{"compound": "Ce₃CmV₄O₁₆", "space_group": "C222", "method": "r2SCAN+U", "volume [Å^3/atom]": 15}